Computed values

We ran harmonic transition-state theory on RPBE//rev-vdW-DF2 on the dissociation of adsorbed CH3CH(CH3)OH into adsorbed CH3CH(CH3)O and H on the Ru(0001) surface precovered with 1.9 MeCp ligands per nm² (simulation cell of 1.59 nm² in the surface plane) (remark: any barrier to entering the layer is left out; may be too fast, as any rise to the separated fragments isn't counted) and found that its log10 of the reactive sticking probability at 300 °C, assuming no blocking by the layer is -10.8. When the loss of one H atom from adsorbed CH3OH to the Mo(110) surface, leaving CH3O* and H*, at a chlorine precoverage of 8.9 atoms per nm² (simulation cell of 1.12 nm² in the surface plane) is calculated with harmonic transition-state theory on RPBE//rev-vdW-DF2, the log10 of the reactive sticking probability at 300 °C, assuming no blocking by the layer is -18.2.